Computed values

## aluminum nitride (AlN), Y substitutional on Al paired with a Mg substitutional on Al, charge +1, spin 1, about C1 symmetry, nucleus: Al with 4 N at 1.86 to 1.94 Å, 4.69 Å from the atom with the most spin
r2SCAN on HSE06 geometries results
²⁷Al quadrupolar coupling constant: 8.32 MHz
integrated spin magnetization in the atom's Voronoi volume: -0.001 electrons

## bare Si(001)-2×1, band of the symmetric C-H stretch of CH3 bonded to Ge (one mode per cell) at the reacting site after the step GeH3CH3(g) → GeH2CH3* + H* (at the two atoms of one dimer (bare Si and bare Si)), 2.4 nm² cell
rev-vdW-DF2 results
remark: the product may have lower forms
ω<sub>harm</sub>: 2941 1/cm

## a single C adatom on Al(110)
DFT (PBEsol) results
remark: not checked against measurements
E<sub>ads</sub> (vs. isolated atom, negative = bound): -7.300 eV

## dimolybdenum nitride (Mo<sub>2</sub>N) [No. 141], isolated 0.21 nm thick (100) slab, 1 atomic layer, 300 K, current along [010]
RPBE on rescaled r2SCAN geometries results
remark: not checked against measurements
ballistic conductance normalised to width: 4.00 G₀/nm
ballistic conductance per unit area: 1.45 ×10¹⁵ S/m²
(G<sub>bal</sub>/A)/(G<sub>bal</sub>/A)_bulk: 1.57
conductivity relative to bulk at the same constant relaxation time: 1.70
ballistic conductance fraction max(G↑, G↓)/(G↑ + G↓): 50 %

## carbon (C) [No. 227], C self-interstitial paired with Ge at a substitutional site, charge -1, Cs symmetry
PBEsol at r2SCAN's lattice results
remark: the defect has a further local mode, which wasn't calculated
minimum C-C bond distance at the defect site: 1.329 Å

## amorphous ternary oxide containing indium and gallium in a mole ratio of 1 to 2, O atom (bonded to 2 In and 1 Ga at 1.80 to 2.31 Å), defect-free, quenched sample 8
r2SCAN with semicore states results
remark: such values missed their lab check; a learned potential made the glass
NQCC C_Q for ¹⁷O: 4.83 MHz

## scission of surface-bound Al(CH<sub>3</sub>)<sub>3</sub>Cl into surface-bound Al(CH<sub>3</sub>)<sub>2</sub>Cl and CH<sub>3</sub> on Ru(0001)
harmonic transition-state theory on r2SCAN+rVV10//rev-vdW-DF2 results
remark: the same calculation in rev-vdW-DF2 missed its lab check on barriers; a bond is so stretched that an adsorbate may be little more than its pieces
log10 of the forward rate constant in s⁻¹ at 200 °C: 11.7
log10 of the forward rate constant in s⁻¹ at 300 °C: 11.9
log10 of the forward rate constant in s⁻¹ at 400 °C: 12.0

## o-Hf<sub>0.5</sub>Zr<sub>0.5</sub>O<sub>2</sub>(100)/a-SiO<sub>2</sub> heterostructure, added Cl atom (bonded to 1 Hf at 2.50 Å and 1 Zr at 2.50 Å with an angle of 104°; 0.1 Å into the amorphous SiO2 from the interface) at an O vacancy with added Cl (charge +1; 0.1 Å into the amorphous SiO2 from the interface) in a stack
PBEsol ΔSCF on HSE06 geometries results
remark: atoms' shifts narrowly missed their lab check; one small model of the interface; the alloy is an ordered stand-in
core-level Cl 2p3/2 binding energy (from the valence band maximum of orthorhombic Hf0.5Zr0.5O2, calibrated to one measured line): 196.93 eV

## a parallel bilayer of GaSe in AbbA BccB stacking, at +4% biaxial strain, sites lettered from the bottom, anions in capitals
rev-vdW-DF2 results
remark: not checked against measurements; sensitive to the choice of valence shells
d<sub>int</sub> (distance between the layers' facing atomic planes): 3.123 Å

## amorphous In-Ga-Zn oxide (In:Ga:Zn = 10:1:1), Ga atom (with a share of the trapped electrons; neighbours O at 1.85, 1.90 and 1.94 Å; nearest metal Ga at 2.67 Å; 1.68 Å from the defect) at an O vacancy (charge 0; the missing O was bonded to 2 Ga and 1 Zn; nearest metals Ga at 1.5 Å, Ga at 1.7 Å, Zn at 2.1 Å, Ga at 3.2 Å and In at 3.5 Å)
LAK on r2SCAN geometries results
remark: such values missed their lab check; a learned potential made the glass; it may ionize in a larger cell
C_Q(⁷¹Ga): 18.3 MHz
EFG tensor asymmetry: 0.69

## conversion of adsorbed RuCl₄ and adsorbed AlH₂ into adsorbed AlH₂Cl and adsorbed RuCl₃ on Al/Ru-terminated RuAl(110)
optB88-vdW//rev-vdW-DF2 results
remark: the same calculation in rev-vdW-DF2 missed its lab check; further bonds break past the saddle
activation barrier from reactants adsorbed at infinite separation: 0.83 eV

## an extra Ni atom in amorphous WO3, Fermi level at mid-gap
DD-PBE0 on r2SCAN geometries results
remark: not checked against measurements; a learned potential made the glass
charge state with the lowest formation energy: 2 e

## vacuum-separated Hf<sub>0.5</sub>Zr<sub>0.5</sub>O<sub>2</sub> (112) slab containing 8 cation planes and constructed from the tetragonal structure (space group P42/nmc), indexed on a 3.6 × 3.6 × 5.2 Å cell, Hf and Zr in alternate planes, with 5 H2O taken up on each face per 37 Å² cell
r2SCAN+rVV10 results
remark: not checked against measurements; it may have no barrier to the lower form; some molecules are loosely bound and turn easily; sensitive to the arrangement of H; only metastable
separation of cation layers 1 and 2 (layer 1 at the face with the higher vacuum level): 1.748 Å
separation of cation layers 2 and 3 (layer 1 at the face with the higher vacuum level): 1.925 Å
separation of cation layers 3 and 4 (layer 1 at the face with the higher vacuum level): 1.772 Å
separation of cation layers 4 and 5 (layer 1 at the face with the higher vacuum level): 1.885 Å
separation of cation layers 5 and 6 (layer 1 at the face with the higher vacuum level): 1.761 Å
separation of cation layers 6 and 7 (layer 1 at the face with the higher vacuum level): 1.905 Å

## diffusion of the interstitial H along the coincidence interface of C54 TiSi2(001) with two sheets of graphene, matched at 1:4 surface cells, rotated by 0.1°, graphene strained by -2.8% and -3.4%, with a the shortest axis and c the longest
RPBE+D4 results
remark: the same calculation in r2SCAN missed its lab check; an idealized interface
barrier height for diffusive migration along [110]: 0.83 eV
E<sub>a</sub> for in-plane migration perpendicular to [110]: 0.83 eV
lowest activation energy for migration along the boundary minus that in the bulk: 0.38 eV
migration barrier in the easiest direction minus the bulk's, plus the segregation energy: -0.24 eV

## N(CH<sub>3</sub>)<sub>3</sub> adsorbed on the ZrAl<sub>3</sub>(110) surface, D0₂₃ structure, Al-terminated
detailed balance with unit sticking on optB88-vdW//rev-vdW-DF2 results
remark: the same calculation in rev-vdW-DF2 missed its lab check on binding energies
log10 k<sub>des</sub> (s⁻¹) at 200 °C: 4.9
log10 k<sub>des</sub> (s⁻¹) at 300 °C: 6.9
log10 k<sub>des</sub> (s⁻¹) at 400 °C: 8.2

## amorphous ternary oxide containing gallium and zinc in a mole ratio of 5 to 1, H atom (of a hydroxyl; nearest O at 0.982 and 1.83 Å; its O has Ga at 1.85 Å (which has 4 O), Zn at 2.12 Å (4 O)) at interstitial H (charge +1; as a hydroxyl; nearest metals Ga at 2.3 Å, Zn at 2.4 Å, Zn at 2.8 Å, Ga at 3.0 Å and Ga at 3.3 Å)
DFT (r2SCAN) results
remark: such values missed their lab check, which had only other elements; a learned potential made the glass
²H quadrupole coupling constant C_Q: 0.239 MHz
EFG tensor asymmetry: 0.11

## one tungsten atom incorporated on the niobium sublattice of NbSi<sub>2</sub> at 1.2 Å below the silicon-terminated (10-12) face
rev-vdW-DF2 results
d<sub>min</sub>(W–Nb): 3.08 Å

## α-cristobalite SiO<sub>2</sub> (101) with silanol number α<sub>OH</sub> = 4.9 nm⁻² (single silanols), O atom (in C4H12NO3Si; bonded to H and O; donating an H bond to O) of the adsorbed product of the step O-SiH2(NEt2)* + O3 → O-SiH(NEt2)(OOOH)* (earlier: SiH2(NEt2)2 binds at O-H and loses NEt2 as HNEt2), coverage 0.61 per nm²
PBEsol ΔSCF on r2SCAN+rVV10 geometries results
remark: its lab check passed, but had no case like this; the product may have lower forms; less sure, as electrons probably drifted into a level that the hole pulls down
O 1s BE (vs. E<sub>vac</sub> of the adsorbate-free surface, one-point calibration to experiment): 539.76 eV
O 1s core-level shift with respect to the substrate line: 1.82 eV

## amorphous In-Ga-Zn oxide (In:Ga:Zn = 3:1:1), In atom (bonded to 5 O; 3.71 Å from the defect) at an O vacancy with one H 2.9 Å away (charge -1; as H on metal; the missing O was bonded to 2 In, 1 Ga and 1 Zn; the metals nearest to the vacant site are In at 1.4 Å, Ga at 1.7 Å, In at 2.5 Å, Zn at 2.5 Å and In at 3.6 Å)
DFT (r2SCAN) results
remark: not checked against measurements; a learned potential made the glass; metals trap two of the electrons, and in HSE06 such forms are almost never as stable as charge +1; without the cell's charged background, about 0.2 eV higher per unit of positive charge; with the core hole its sign may differ
initial-state In 1s core-level binding energy shift relative to the In average in the defect-free film: 0.24 eV
initial-state In 1s core-level shift (CLS) from the same atom's binding energy in the pristine structure: 0.05 eV

## reaction in which Cl<sub>2</sub> oxidizes the Si-Si bond of the silicon model cluster Si(SiH<sub>3</sub>)(OH)<sub>2</sub>-SiH<sub>3</sub> in water, 3 further explicit waters, etchant at 1 mol/L, one-step oxidation
r2SCAN-D4/SMD//B3LYP-D4 results
remark: this method missed its lab check
overall free-energy barrier ΔG‡ (25 °C, largest climb from the reactants or any earlier minimum): 36.6 kJ/mol
log10(k<sub>Eyring</sub>/s⁻¹) per bond at 25 °C with 1 mol/L etchant: 6.4

## amorphous ternary oxide containing indium and gallium in a mole ratio of 1 to 5, O atom (neighbours Ga at 1.83 Å (which has 4 O), Ga at 1.86 Å (4 O), In at 2.27 Å (5 O); 3.31 Å from the defect) at an O vacancy (charge 0; the missing O was bonded to 3 Ga; nearest metals Ga at 1.7 Å, Ga at 2.2 Å, Ga at 2.2 Å, Ga at 3.4 Å and Ga at 3.5 Å), 1 eV broadening, energy scale calibrated to ZnO's measured peak
LAK with a full core hole on r2SCAN geometries results
remark: not checked against measurements; a learned potential made the glass; includes a lasting rearrangement of the glass
O K-edge XANES peak height (absolute cross section, peak 1 of 3): 1.14 Mb
O K-edge XAS peak cross-section (peak 2 of 3): 0.71 Mb
O K-edge absorption cross section at the 3rd of 3 peaks: 0.43 Mb

## homogeneous gas-phase protolytic reaction between GeHI<sub>3</sub> and HI producing GeI<sub>4</sub> and H<sub>2</sub>
transition-state theory with Eckart tunneling on ωB97M-V//ωB97X-D3(BJ) results
remark: this method missed its lab check on rates
log10 k<sub>HPL</sub> at 100 °C (k in cm³/molecule/s): -38.9
log10 k<sub>HPL</sub> at 200 °C (k in cm³/molecule/s): -33.6
log10 k<sub>HPL</sub> at 300 °C (k in cm³/molecule/s): -30.0
log10 k<sub>HPL</sub> at 400 °C (k in cm³/molecule/s): -27.5

## titanium aluminide (TiAl) [No. 123], L10 structure, in compression along [110], other stresses relaxed
DFT (r2SCAN) results
remark: past the first instability in r2SCAN
dilatation ΔV/V<sub>0</sub> at an applied compressive strain of 14%: -7.3 %
dilatation ΔV/V<sub>0</sub> at an applied compressive strain of 16%: -8.5 %
dilatation ΔV/V<sub>0</sub> at an applied compressive strain of 18%: -10.2 %
dilatation ΔV/V<sub>0</sub> at an applied compressive strain of 20%: -11.4 %
dilatation ΔV/V<sub>0</sub> at an applied compressive strain of 22%: -12.6 %
dilatation ΔV/V<sub>0</sub> at an applied compressive strain of 24%: -14.1 %

## molybdenum disilicide (MoSi<sub>2</sub>) [No. 139], vacancy-mediated Ca diffusion, on Si's site, paired with a vacancy of Si
optB86b-vdW on r2SCAN geometries results
remark: not checked against measurements; may not be converged with the cell's size
solute–vacancy binding energy (positive = attractive): 0.89 eV

## amorphous In-Zn oxide (In:Zn = 1:2), O atom (bonded to 4 In; 2.32 Å from the defect) at interstitial H (charge +1; as a hydroxyl; nearest metals Zn at 2.3 Å, In at 2.5 Å, In at 2.6 Å, In at 2.8 Å and In at 2.9 Å)
DFT (r2SCAN) results
remark: not checked against measurements; a learned potential made the glass; without the cell's charged background, about 0.2 eV higher per unit of positive charge; with the core hole its sign may differ
initial-state O 1s core-level binding energy shift relative to the O average in the defect-free film: -0.13 eV
initial-state O 1s core-level shift (CLS) from the same atom's binding energy in the pristine structure: -0.04 eV

## InGaZnO4 (R3m) with Ti on 4% of the In sites (4.9×10²⁰ cm⁻³), crystal with Ga and Zn in separate layers, periodic array of neutral dopants, at the undoped r2SCAN lattice, no spin-orbit coupling
LAK on r2SCAN geometries results
remark: not checked against measurements
band center of the second-lowest Ti d-derived conduction-band level relative to E<sub>VBM</sub>: 5.05 eV
onset of the second-lowest Ti d-derived conduction-band level above the VBM: 4.76 eV
upper band edge of the 2nd-lowest Ti d level in the CB above the VB edge: 5.40 eV
fractional occupation of the second-lowest Ti d level in the CB: 0.0 %
Ti projection of the second-lowest Ti d-like band in the CB: 36 %

## gallium phosphide (GaP), antisite P on the Ga sublattice, charge 0, C3v symmetry
HSE06 at r2SCAN's lattice results
mean separation of the defect's phosphorus atom from 3 neighbouring phosphorus atoms in a cell of 64 lattice sites sampled at one k-point: 2.221 Å

## the gas-phase oxidative addition Rh(C2H4)2(acac) + Si2H6 → Rh(C2H4)2(SiH3)2(acac), acac: acetylacetonate
r2SCAN-D4//ωB97X-D3(BJ) results
remark: the same calculation in ωB97M-V missed its lab check on transition metals' reaction enthalpies
298 K reaction enthalpy: -57.8 kJ/mol

## amorphous Al<sub>3</sub>O<sub>3</sub>N network, one Kr atom, at one cell's bottleneck, centred 2 Å from the nearest atom of the undisturbed glass, closest contact Kr to Al 2.44 Å, at the transition state
r2SCAN+rVV10 results
remark: a learned potential made the glass; bonds of the glass change; what the saddle joins is unconfirmed; the top is approximate, as no saddle converged
ω<sub>harm</sub> of the guest (highest mode, fixed host): 240 1/cm
2nd highest harmonic frequency of the guest (host atoms fixed): 180 1/cm

## rupture of the Ga–O linkage of Ga(OH)<sub>2</sub>(H<sub>2</sub>O)–OSi(OH)<sub>3</sub> (a molecular model of gallium silicate) on reaction with H<sub>3</sub>PO<sub>4</sub> in water, 3 further explicit waters, etchant at 1 mol/L, a path on which the metal first binds the new group
PBE0-D3(BJ)/SMD//B3LYP-D4 results
remark: this method missed its lab check; the metal has fewer neighbors than in many solids, so may react far more easily than its film; the metal may hold too few waters; ωB97M-V's barriers on metals are below measured ones; forms with a further bridge, which can be much lower, were left out
overall free-energy barrier ΔG‡ (25 °C, largest climb from the reactants or any earlier minimum): 22.4 kJ/mol
log10(k<sub>Eyring</sub>/s⁻¹) per bond at 25 °C with 1 mol/L etchant: 8.9

## Si-O bond breaking by acid hydrolysis (H<sub>3</sub>O⁺, aqueous) in the Si(OH)<sub>2</sub>F-OSi(OH)<sub>3</sub> cluster model of SiO<sub>2</sub>, 1 further explicit water, etchant at 1 mol/L, associative path
ωB97M-V/C-PCM//B3LYP-D4 results
remark: this method missed its lab check; with so few waters the barrier may be far off
overall free-energy barrier ΔG‡ (25 °C, largest climb from the reactants or any earlier minimum): 87.2 kJ/mol
log10(k<sub>Eyring</sub>/s⁻¹) per bond at 25 °C with 1 mol/L etchant: -2.5

## bare In0.5Ga0.5As(110), etch step *GaBr + HBr(g) → *GaBr-Br + H (on 1 As), where Br is shared with Ga (HBr splitting its H-Br bond; once the site has reacted with 1 HBr), 1.46 nm² cell
r2SCAN+rVV10 results
remark: the alloy is an ordered stand-in
shift in the cell's outward dipole moment in the adsorbed-product state, referenced to the surface before the step: -0.01 e Å